Calculated properties

* GaN(10-10), with one F on each top Ga and one H on each top N, band of the Ga-F stretch of F bonded to Ga (6 modes per cell), 1.0 nm² cell: GGA-PBEsol (remark: not checked against measurements) infrared intensity (per cell, field normal to the surface) 110 km/mol
* Cu(111) with no preadsorbed species, band of the bend of NH bonded to C and two Cu (the highest in wavenumber of 4 such; one mode per cell) at the reacting site after the step aniline → NHPh* + H* (aniline dissociates at a bond to H), 0.9 nm² cell: rev-vdW-DF2 (remark: not checked against measurements; the product may have lower forms) infrared intensity (per cell, field normal to the surface) 9.5 km/mol
* (NH2 + H)/AlN(10-10) at full coverage (one NH2 atop each surface Al, one H atop each surface N), band of the antisymmetric Mo-O stretch of O bonded to Mo (mixed with the twist of NH2 bonded to Al and Mo; one mode per cell) at the reacting site after the step N-H* + MoO2Cl2 → N-MoO2Cl* + HCl, 0.9 nm² cell: rev-vdW-DF2 (remark: not checked against measurements; the product may have lower forms) infrared intensity (per cell, field normal to the surface) 17 km/mol
* a-SiO2 surface at a coverage of 4.1 OH/nm², band of the rock of CH3 bonded to Si (the highest in wavenumber of 3 such; 2 modes per cell) at the reacting site after the step O-H* + O-SiMe2(NMe2)* → (O)2SiMe2* + HNMe2 (earlier: SiMe2(NMe2)2 binds at O-H and loses NMe2 as HNMe2), 1.5 nm² cell: rev-vdW-DF2 (remark: not checked against measurements; one small patch, and a learned potential made the glass; the product may have lower forms) infrared intensity (per cell, field normal to the surface) 24 km/mol
* β-Si3N4(0001) with 6.0 NH2 and 6.0 NH per nm², band of the bend of NH bonded to two Si (the higher in wavenumber of 2 such; one mode per cell) at the reacting site before the step N-H* + SiMe3Cl → N-SiMe2Cl* + CH4, 1.5 nm² cell: r²SCAN+rVV10 (remark: not checked against measurements) infrared intensity (per cell, field normal to the surface) 9.2 km/mol
* otherwise hydrogen-saturated 2×1 silicon (001) surface, band of the symmetric Si-H stretch of SiH3 bonded to Ge (one mode per cell) at the reacting site after the step SiH4(g) → SiH3* + H* (at the two atoms of one dimer (bare Si and bare Ge)), 2.4 nm² cell: r²SCAN+rVV10 (remark: not checked against measurements; this method's intensities are noisy on Si and Ge, and weak ones by twofold or more; the product may have lower forms) infrared intensity (per cell, field normal to the surface) 26 km/mol
* bare Ru(0001), band of the scissor of CH2 bonded to C and three Ru (one mode per cell) at the reacting site before the step Et* + H* → C2H6 (earlier: C2H6 dissociates at a bond to H), 1.0 nm² cell: GGA-PBEsol (remark: not checked against measurements) infrared intensity (per cell, field normal to the surface) 0.8 km/mol
* Ge(100)-(2×1) surface made up of H–Ge–Ge–OH dimers with all OH groups on one side of the row, band of the rock of CH2 bonded to C and N (mixed with the rock of CH3 bonded to C; the lower in wavenumber of 2 such; 2 modes per cell) at the reacting site after the step O-H* + Hf(NEtMe)4 → O-Hf(NEtMe)3* + HNEtMe, 1.3 nm² cell: rev-vdW-DF2 (remark: not checked against measurements; the product may have lower forms) infrared intensity (per cell, field normal to the surface) 1.9 km/mol